Computed values

With rev-vdW-DF2, we obtain for CN on Ir(100) (remark: this method missed its lab check) a formation energy (against CH4(g), NH3(g) and H2(g)) of 1.57 eV.